{"compound": "Cu2SrAs2", "space_group": "I4/mmm", "system": "r2SCAN structure", "method": "DFT (r2SCAN)", "mean Fermi velocity [×10⁵ m/s]": 5.84}
{"compound": "Ga on Al's site near the interface of amorphous Al2O3 on amorphous InGaZn4O7", "system": "0.1 Å into the amorphous InGaZn4O7 from interface 1, at a site bonded to 5 O, Fermi level at the VBM of amorphous InGaZn4O7, against α-Ga and fcc Al", "method": "hybrid DFT (HSE06)", "remark": "one site in one model; a hybrid's energy for a metal is a doubtful reference; not checked against measurements", "formation energy (charge 0) [eV]": 2.76}
{"compound": "SiGe", "space_group": "F-43m", "system": "recoiling Ge atom, bonded to 4 Si, 144-atom cell at 0 K, kicked about 3° off [-1-1-1], 3° from pointing at a bonded neighbour, on a line that passes 0.1 Å from the Si atom 2.4 Å ahead", "method": "r²SCAN molecular dynamics", "remark": "not checked against measurements", "energy stored in the relaxed damage (after a recoil of 11.9 eV) [eV]": 7.41}
{"compound": "organosilicate glass (SiCOH) with 25% of its bridges as Si-CH2-Si (Si32C16O48H32 model)", "system": "one Kr atom, at one cell's lowest site, centred 2.74 Å from the nearest atom of the undisturbed glass, closest contact Kr to H 2.86 Å, at rest", "method": "r²SCAN+rVV10", "remark": "the glass is a bond-switching model", "Bader charge of Kr [e]": 0.01, "largest displacement of an atom of the glass [Å]": 0.17, "strain energy of the glass [eV]": 0.01}
{"compound": "Ru(0001)/P21/c-Hf0.5Zr0.5O2(001)/Ru(0001) heterostructure in short circuit", "system": "8 cation planes thick, ordered alloy, clamped to the polar phase's lattice, twofold axis a along the polar phase's long axis, hcp Ru strained to fit the film, abrupt single-domain model", "method": "r²SCAN+rVV10", "remark": "the same calculation in HSE06 missed its lab check; the electrode is strained by up to 5.9%", "electron barrier (mean of both interfaces) [eV]": 1.26, "hole barrier (mean of both interfaces) [eV]": 3.08}
{"compound": "Al(CH3)-covered Al-terminated RuAl(100)", "system": "1.07 nm² cell", "method": "RPBE//rev-vdW-DF2", "remark": "not checked against measurements; lies above a mixture of thinner and denser layers in rev-vdW-DF2", "mean formation energy per adsorbate (1.9 per nm², against Al(s), CH4(g) and H2(g)) [eV]": 0.64, "mean formation energy per adsorbate (2.8 per nm², against Al(s), CH4(g) and H2(g)) [eV]": 0.63, "mean formation energy per adsorbate (3.7 per nm², against Al(s), CH4(g) and H2(g)) [eV]": 0.65, "mean formation energy per adsorbate (5.6 per nm², against Al(s), CH4(g) and H2(g)) [eV]": 0.61}
{"compound": "O interstitial in amorphous Ga2O3", "system": "charge -1, with O bonded to Ga at 1.96 Å, Ga at 2.03 Å, Ga at 2.11 Å", "method": "DFT (r2SCAN)", "remark": "a learned potential made the glass", "Bader charge of that O [e]": -1.01}
{"compound": "gas-phase reaction GaH2(OtBu) → GaH + tBuOH", "method": "transition-state theory on CCSD(T)//PBE0-D3(BJ)", "remark": "not checked against measurements", "log10 of the high-pressure rate constant in s⁻¹ (200 °C)": -11.8, "log10 of the high-pressure rate constant in s⁻¹ (300 °C)": -7.4, "log10 of the high-pressure rate constant in s⁻¹ (400 °C)": -4.2}
{"compound": "a-InGaZnO4 cooled at a rate of 270 × 10¹² K/s", "system": "Ga atom (bonded to 4 O; 3.40 Å from the defect) at an O vacancy holding one H (charge +1; as H on metal; the missing O was bonded to 1 In and 3 Zn; nearest metals Zn at 1.9 Å, Zn at 2.3 Å, In at 2.6 Å, Zn at 2.9 Å and Ga at 3.2 Å)", "method": "DFT (r2SCAN)", "remark": "not checked against measurements; a learned potential made the glass; includes a lasting rearrangement of the glass; without the cell's charged background, about 0.2 eV higher per unit of positive charge; with the core hole its sign may differ", "initial-state Ga 1s binding-energy shift (relative to its element's mean in the defect-free film) [eV]": -0.52, "initial-state Ga 1s binding-energy shift (relative to the same atom without the defect) [eV]": -0.43}
{"compound": "Pd/1H-MoTe2 monolayer with one upper-face Te monovacancy (one Pd atom, no substrate)", "method": "RPBE on r²SCAN+rVV10 geometries", "remark": "not checked against measurements", "barrier to pass through the sheet from where it lands (from above) [eV]": 3.17, "barrier to pass through the sheet from where it lands (from below) [eV]": 1.40}
{"compound": "monoclinic HfO2", "system": "In substitutional on Hf complexed with the O vacancy (In_Hf–V_O), on the O site with 3 Hf neighbours at a mean 2.08 Å, net spin 0 μB at charge +1 and 1 μB at charge 0", "method": "hybrid DFT (HSE06)", "remark": "one charge is never the lowest (negative U); the host also self-traps holes; such barriers missed their lab check, and real ones can be far lower", "classical capture barrier from the configuration-coordinate curves (hole capture at charge 0) [eV]": 1.24, "Marcus capture barrier (hole capture at charge 0) [eV]": 1.03}
{"compound": "amorphous SiO2 with 4.1 OH per nm²", "system": "reaction [C6H4N3]* + Mo(CO)6 → [C6H4N3]Mo(CO)5* + CO at a full inhibitor layer of benzotriazole (bound by benzotriazole + OH* → C6H4N3* + H2O; 2.1 per nm²), 1.45 nm² cell, gas at 10 Pa", "method": "transition-state theory on rev-vdW-DF2//r²SCAN+rVV10", "remark": "not checked against measurements; an unconfirmed saddle; one patch of a glass that a learned potential made; the slab has a lower form; with estimated vibrations", "log10 of the rate constant of the reaction from the adsorbed state in s⁻¹ (250 °C)": -2.7}